Simulation summary

| formula | symmetry | theory | calculated minimum direct band gap [eV] |
|---|---|---|---|
| CaTi2O5 | Pmmn | HSE06 | 4.812 |